formula & space group & system & theory & remark & result \\
\hline
bare anatase TiO2(101) & - & C atom (in C9H21O3Ti; bonded to H, O and 2 C; C-O 1.45 Å, C-C 1.51 to 1.52 Å; one of 2 alike) of the adsorbed product of the step Ti(OiPr)4 → Ti(OiPr)3* + OiPr*, coverage 0.86 per nm² & PBEsol ΔSCF on r2SCAN+rVV10 geometries & not checked against measurements; the product may have lower forms & core-level C 1s binding-energy shift (relative to C bonded to H, O and 2 C in gaseous Ti(OiPr)4) 0.14 eV \\
clean Cu₂O(111) slab & - & C atom (bonded to 3 H and O) of intact adsorbed MeOH, at a coverage of 0.81/nm² & PBEsol ΔSCF on r2SCAN+rVV10 geometries & not checked against measurements; another termination may be more stable; the surface is metastable, as it has a lower form; includes a rearrangement of the slab; less sure, as electrons probably drifted into a level that the hole pulls down & binding-energy shift of the C 1s XPS peak relative to C attached to 3 H and one O in gaseous methyl alcohol -0.56 eV \\
(101) face of alpha-cristobalite SiO₂ carrying 4.9 hydroxyls per square nanometre as single silanols & - & C atom (in a molecule with no bond to the surface; bonded to 3 H and C; one of 4 alike) of intact adsorbed SiH3(NiPr2), at a coverage of 0.61/nm² & HSE06 ΔSCF on r2SCAN+rVV10 geometries & not checked against measurements & C 1s core-electron binding energy shift (ΔCEBE) relative to C bound to 3 H and C in an isolated SiH₃(NiPr₂) molecule -0.02 eV \\
clean Ge(100)-p(2×2) surface with asymmetric dimers & - & C atom (in CH3In; bonded to 3 H and In) of the adsorbed product of the step InMe2* → InMe* + Me* (earlier: InMe3 dissociates at its bond to Me), at a coverage of 0.78/nm² & r2SCAN ΔSCF on r2SCAN+rVV10 geometries & not checked against measurements; the product may have lower forms & C 1s binding energy shift with respect to C bound to 3 H and one In in gaseous trimethylindium -1.13 eV; ground-state (initial-state) contribution to the C 1s binding-energy shift relative to C bonded to 3 H and In in gaseous InMe3 1.01 eV; relaxation contribution to the C 1s BE shift relative to C bonded to 3 H and In in the free InMe3 molecule -2.14 eV \\
pristine Ir(111) & - & C atom (bonded to 3 H and C; one of 4 alike) of intact adsorbed Zr(NEtMe)4, at a coverage of 0.63/nm² & RPBE ΔSCF on r2SCAN+rVV10 geometries & not checked against measurements; a charge-transfer final state, so the main line may lie higher & core-level C 1s binding-energy shift (relative to C bonded to 3 H and C in gaseous Zr(NEtMe)4, after adding the adsorbate-free surface's work function) -0.04 eV \\
amine-functionalized monoclinic HfO₂(001) bearing 3.8 bridging NH₂ and 3.8 bridging OH groups per square nanometer & - & C atom (in C5H7O2; bonded to 3 H and C; one of 2 alike) of reacted acetylacetone (enol) (split into C5H7O2 (on Hf) and H (on N)), at a coverage of 0.95/nm² & r2SCAN ΔSCF on r2SCAN+rVV10 geometries & not checked against measurements; the surface is metastable, as it has a lower form; other products may be lower & C 1s chemical shift relative to C bonded to 3 H and C in gas-phase Hacac, mean of 2 such atoms -1.01 eV; initial-state part of the C 1s shift (relative to C bonded to 3 H and C in gaseous Hacac, a mean over 2 such atoms) 0.26 eV; final-state (screening) part of the C 1s shift (relative to C bonded to 3 H and C in gaseous Hacac, a mean over 2 such atoms) -1.27 eV \\
a-Si₂N₂O carrying 1.7 NH₂, 3.4 OH and 3.4 NH groups per square nanometre & - & C atom (bonded to O and 2 C) of intact adsorbed hexafluoroacetylacetone (enol), at a coverage of 0.85/nm² & r2SCAN ΔSCF on r2SCAN+rVV10 geometries & not checked against measurements; one small patch, and a learned potential made the glass; the surface is metastable, as it has a lower form; at best metastable, as a reacted form is lower & C 1s core-level shift (CLS) with respect to the C atom of the free Hhfac molecule that is bonded to O and 2 C and lies 1.23, 1.43 and 1.54 Å from its heavy neighbours -2.40 eV; initial-state part of the C 1s shift (relative to C bonded to O and 2 C in gaseous Hhfac, 1.23, 1.43 and 1.54 Å from its heavy neighbours) -1.29 eV; final-state (screening) part of the C 1s shift (relative to C bonded to O and 2 C in gaseous Hhfac, 1.23, 1.43 and 1.54 Å from its heavy neighbours) -1.11 eV \\
GaAs(110), with one OH on each top Ga and one H on each top As & - & C atom (in C6H18HfN3; bonded to 3 H and N; one of 6 alike) of the adsorbed product of the step O-H* + Hf(NMe2)4 → O-Hf(NMe2)3* + HNMe2, coverage 0.74 per nm² & HSE06 ΔSCF on r2SCAN+rVV10 geometries & not checked against measurements; the surface is metastable, as it has a lower form; the product may have lower forms & C 1s binding-energy shift relative to gas-phase Hf(NMe2)4 (C bonded to 3 H and N), averaged over 8 atoms of this kind -0.81 eV \\
wurtzite (B4) ZnO with a bare (101̄0) surface & - & C atom (in C6H18N3Zr; bonded to 3 H and N; one of 6 alike) of the adsorbed product of the step Zr(NMe2)4 → Zr(NMe2)3* + NMe2*, at a coverage of 0.75/nm² & HSE06 ΔSCF on r2SCAN+rVV10 geometries & not checked against measurements; the product may have lower forms & C 1s XPS binding-energy shift referenced to the 8-atom mean for C bonded to 3 H and N in gaseous Zr[N(CH3)2]4 0.37 eV \\
hydroxylated (0001) surface of α-Al₂O₃ with a bridging OH density of 15.3 nm⁻² & - & C atom (in a molecule with no bond to the surface; bonded to 2 H, N and C) of intact adsorbed BuNH2, at a coverage of 0.73/nm² & PBEsol ΔSCF on r2SCAN+rVV10 geometries & not checked against measurements & core-level C 1s binding-energy shift (relative to C bonded to 2 H, N and C in gaseous BuNH2) -0.94 eV \\
pristine Cu(100) & - & C atom (in C2H5; bonded to 3 H and C) of the adsorbed product of the step ZnEt2 → ZnEt* + Et*, at a coverage of 0.99/nm² & PBEsol ΔSCF on r2SCAN+rVV10 geometries & not checked against measurements; the product may have lower forms & C 1s core-level shift vs. C bonded to 3 H and C in gaseous DEZ (adsorbate-free surface work function added) -1.53 eV \\
gaseous ethylmethylamine (HNEtMe) & - & C atom (bonded to 3 H and C), single molecule in vacuum & all-electron r2SCAN ΔSCF on r2SCAN+rVV10 geometries & - & ΔEB(C 1s) relative to C bound to 4 H in CH₄(g) -0.25 eV \\
clean β-Si₃N₄(0001) surface & - & C atom (bonded to 3 C) of intact adsorbed Pt(MeCp)Me3, at a coverage of 0.67/nm² & PBEsol ΔSCF on r2SCAN+rVV10 geometries & not checked against measurements; the surface is metastable, as it has a lower form; partly dissociated, with a bond stretched by over 18%; at best metastable, as a reacted form is lower & core-level C 1s binding-energy shift (relative to C bonded to 3 C and Pt in gaseous Pt(MeCp)Me3) 0.01 eV \\
clean GaN(101̄0) slab & - & C atom (bonded to 3 H and N; one of 2 alike) of intact adsorbed SiMe3(NMe2), at a coverage of 1.01/nm² & r2SCAN ΔSCF on r2SCAN+rVV10 geometries & not checked against measurements; at best metastable, as a reacted form is lower & XPS chemical shift of C 1s with respect to C bonded to 3 H and one N in gaseous (dimethylamino)trimethylsilane -0.20 eV; C 1s core-electron binding-energy shift excluding final-state relaxation, relative to C coordinated by 3 H and N in gas-phase SiMe₃(NMe₂) 1.35 eV; core-hole screening contribution to the C 1s BE shift with respect to C bonded to 3 H and one N in the free Me3SiNMe2 molecule -1.55 eV \\
bare Pt(111) & - & C atom (bonded to 2 O and C) of intact adsorbed acetic acid, coverage 0.94 per nm² & RPBE ΔSCF on r2SCAN+rVV10 geometries & not checked against measurements & vacuum-referenced C 1s binding-energy shift (work function of the adsorbate-free surface added) vs. gas-phase AcOH (C bonded to 2 O and C) -1.90 eV \\
In₂O₃(111) (bixbyite, hydroxylated, bridging OH: 3.4 nm⁻²) & - & C atom (in C4H13N2OSn; bonded to 3 H and N; one of 4 alike) of the adsorbed product of the step O-Sn(NMe2)3* + H2O → O-Sn(NMe2)2(OH)* + HNMe2 (earlier: Sn(NMe2)4 binds at O-H and loses NMe2 as HNMe2), at a coverage of 0.56/nm² & r2SCAN ΔSCF on r2SCAN+rVV10 geometries & not checked against measurements; the product may have lower forms & C 1s BE shift vs. C bonded to 3 H and N in Sn(NMe2)4(g) -1.23 eV; initial-state C 1s CLS (ref.: C bonded to 3 H and N in gas-phase Sn(NMe2)4) -0.21 eV; final-state (screening) part of the C 1s shift relative to C bonded to 3 H and N in gaseous Sn(NMe2)4 -1.02 eV \\
pristine Co(0001) & - & C atom (bonded to H, 2 C and Mo, and to Co of the surface) of intact adsorbed Mo(C6H6)2, at a coverage of 1.19/nm² & r2SCAN ΔSCF on r2SCAN+rVV10 geometries & not checked against measurements; partly dissociated, with a bond stretched by over 18% & core-level C 1s binding-energy shift (relative to C bonded to H, 2 C and Mo in gaseous Mo(C6H6)2, after adding the adsorbate-free surface's work function) -0.82 eV; initial-state part of the C 1s shift (relative to C bonded to H, 2 C and Mo in gaseous Mo(C6H6)2, after adding the adsorbate-free surface's work function) 1.58 eV; final-state (screening) part of the C 1s shift (relative to C bonded to H, 2 C and Mo in gaseous Mo(C6H6)2, after adding the adsorbate-free surface's work function) -2.40 eV \\
clean MgO(100) slab & - & C atom (in a molecule with no bond to the surface; bonded to 3 H and Si; one of 6 alike) of intact adsorbed SiMe3(NHSiMe3), at a coverage of 0.71/nm² & HSE06 ΔSCF on r2SCAN+rVV10 geometries & not checked against measurements & core-level C 1s binding-energy shift (relative to C bonded to 3 H and Si in gaseous SiMe3(NHSiMe3)) -0.77 eV \\
Si(100)-(2×1) with one OH and one H coadsorbed on each dimer in a non-alternating arrangement along the row & - & C atom (in a molecule with no bond to the surface; bonded to 3 H and C) of intact adsorbed BuNH2, at a coverage of 0.85/nm² & HSE06 ΔSCF on r2SCAN+rVV10 geometries & not checked against measurements; the surface is metastable, as it has a lower form & core-level C 1s binding-energy shift (relative to C bonded to 3 H and C in gaseous BuNH2) -1.07 eV \\
hydroxylated hexagonal La2O3(0001), with 10.0 OH per nm² & - & C atom (bonded to H and 2 C, and to La of the surface) of intact adsorbed acetylacetone (enol), coverage 0.83 per nm² & PBEsol ΔSCF on r2SCAN+rVV10 geometries & not checked against measurements; one of several forms of this termination; the surface is metastable, as it has a lower form; at best metastable, as a reacted form is lower; a bond of the surface opens; a little less sure, as it converged slowly & C 1s core-electron binding energy shift (ΔCEBE) from the C whose bonded neighbours are H and 2 C in gas-phase H(acac) -2.77 eV \\
clean C54 TiSi₂(001) surface & - & C atom (in CH3Cl2Si; bonded to 3 H and Si) of reacted SiMeCl3 (split into CH3Cl2Si (on Si and Ti) and Cl (on Ti)), at a coverage of 0.64/nm² & r2SCAN ΔSCF on r2SCAN+rVV10 geometries & not checked against measurements; the thin slab distorts; the surface is metastable, as it has a lower form; other products may be lower; a charge-transfer final state, so the main line may lie higher & core-level C 1s binding-energy shift (relative to C bonded to 3 H and Si in gaseous SiMeCl3, after adding the adsorbate-free surface's work function) -2.33 eV; final-state (screening) part of the C 1s shift (relative to C bonded to 3 H and Si in gaseous SiMeCl3, after adding the adsorbate-free surface's work function) -2.01 eV \\
SiO₂-covered 4H-SiC(11̄00) & - & C atom (bonded to 4 Si at 1.80 to 1.91 Å; 1.8 Å from the defect's centre; 0.3 Å into the 4H-SiC from the interface) at a Si dangling bond (backed by three C) (charge +1; 0.6 Å into the 4H-SiC from the interface) in a stack & HSE06 ΔSCF & atoms' shifts narrowly missed their lab check; one small model of the interface & C 1s core-level shift (CLS) referenced to the average binding energy inside the 4H-SiC with the defect absent 1.20 eV \\
Ru(0001), with a full layer of H in fcc hollows & - & C atom (bonded to 2 H, N and C) of intact adsorbed (3-aminopropyl)triethoxysilane, coverage 0.63 per nm² & r2SCAN ΔSCF on r2SCAN+rVV10 geometries & not checked against measurements; at best metastable, as a reacted form is lower & core-level C 1s binding-energy shift (relative to C bonded to 2 H, N and C in gaseous APTES, after adding the adsorbate-free surface's work function) -0.40 eV; initial-state part of the C 1s shift (relative to C bonded to 2 H, N and C in gaseous APTES, after adding the adsorbate-free surface's work function) 1.50 eV; final-state (screening) part of the C 1s shift (relative to C bonded to 2 H, N and C in gaseous APTES, after adding the adsorbate-free surface's work function) -1.90 eV \\
bare TiN(100) & - & C atom (in C3H9Si; bonded to 3 H and Si; one of 3 alike) of the adsorbed product of the step SiMe3(NHSiMe3) → SiMe3* + NHSiMe3*, coverage 0.86 per nm² & PBEsol ΔSCF on r2SCAN+rVV10 geometries & not checked against measurements; the program warned about the relaxation's electronic state; the product may have lower forms; the hole is probably overscreened in this small cell & core-level C 1s binding-energy shift (relative to C bonded to 3 H and Si in gaseous SiMe3(NHSiMe3), after adding the adsorbate-free surface's work function) -1.50 eV \\
bare CoSi2(111), ending in a Si-Co-Si trilayer & - & C atom (bonded to H, 2 C and Pt; one of 3 alike) of intact adsorbed Pt(MeCp)Me3, coverage 0.91 per nm² & PBEsol ΔSCF on r2SCAN+rVV10 geometries & not checked against measurements & core-level C 1s binding-energy shift (relative to C bonded to H, 2 C and Pt in gaseous Pt(MeCp)Me3, a mean over 3 such atoms, after adding the adsorbate-free surface's work function) -0.29 eV \\
pristine Ta(110) & - & C atom (bonded to 3 F and C; one of 2 alike) of intact adsorbed hexafluoroacetylacetone (enol), at a coverage of 0.81/nm² & PBEsol ΔSCF on r2SCAN+rVV10 geometries & not checked against measurements & core-level C 1s binding-energy shift (relative to C bonded to 3 F and C in gaseous Hhfac, a mean over 2 such atoms, after adding the adsorbate-free surface's work function) -2.41 eV \\
amorphous Ta₂O₅ surface with OH at an areal density of 4.7 nm⁻² & - & C atom (in C2H6AlO; bonded to 2 H, C and Al) of the adsorbed product of the step O-AlEt2* + H2O → O-AlEt(OH)* + C2H6 (earlier: AlEt3 monomer binds at O-H and loses Et as C2H6), at a coverage of 0.79/nm² & PBEsol ΔSCF on r2SCAN+rVV10 geometries & not checked against measurements; one small patch, and a learned potential made the glass; the surface is metastable, as it has a lower form; the product may have lower forms & C 1s binding energy shift relative to C bonded to 2 H, C and Al in gas-phase triethylaluminum -1.71 eV \\
pristine Rh(111) & - & C atom (in C4H10NSi; bonded to 3 H and C; one of 2 alike) of reacted SiH3(NEt2) (split into C4H10NSi (on Rh) and 3 × H (on Rh)), at a coverage of 1.01/nm² & PBEsol ΔSCF on r2SCAN+rVV10 geometries & not checked against measurements; other products may be lower; the hole is probably overscreened in this small cell; a charge-transfer final state, so the main line may lie higher & core-level C 1s binding-energy shift (relative to C bonded to 3 H and C in gaseous SiH3(NEt2), after adding the adsorbate-free surface's work function) -0.68 eV \\
C & Fd-3m & S on C's site next to S on C's site, charge 0, atom: C with 3 C at 1.48 to 1.54 Å and 1 S at 1.72 Å, 1.7 Å from the defect & HSE06 ΔSCF on r2SCAN geometries & such values missed their lab check; one k-point can split like atoms by about 0.3 eV & C 1s core-level shift relative to the perfect crystal -1.07 eV \\
bare (1̄11) surface of monoclinic ZrO₂ & - & C atom (bonded to 2 F and C, and to O of the surface) of intact adsorbed hexafluorobutadiene, at a coverage of 0.75/nm² & r2SCAN ΔSCF on r2SCAN+rVV10 geometries & not checked against measurements; at best metastable, as a reacted form is lower & C 1s core-electron binding energy shift (ΔCEBE) relative to C bound to 2 F and C in an isolated C₄F₆ molecule -0.23 eV; C 1s BE shift due to initial-state effects (ref. C bound to 2 F and C in C₄F₆ vapour) 0.70 eV; ΔBE_final-state(C 1s) vs. C bonded to 2 F and C in C₄F₆(g) -0.93 eV \\
bare Al(111) & - & C atom (bonded to 2 O, and to Al of the surface) of intact adsorbed CO2, coverage 0.91 per nm² & PBEsol ΔSCF on r2SCAN+rVV10 geometries & not checked against measurements; at best metastable, as a reacted form is lower & shift in C 1s core ionisation energy (binding energy plus adsorbate-free surface work function) relative to carbon attached to 2 O in CO₂ gas -7.27 eV \\
pristine Mo(110) & - & C atom (bonded to 3 H and C; one of 2 alike) of intact adsorbed SiMe3(NEt2), at a coverage of 0.89/nm² & PBEsol ΔSCF on r2SCAN+rVV10 geometries & not checked against measurements; the hole is probably overscreened in this small cell; a charge-transfer final state, so the main line may lie higher & core-level C 1s binding-energy shift (relative to C bonded to 3 H and C in gaseous SiMe3(NEt2), after adding the adsorbate-free surface's work function) -0.04 eV \\